1. tetragonal GdNiIrSi$_{2}$ (I$\bar{4}$m2): r2SCAN formation energy -1.0 eV atom⁻¹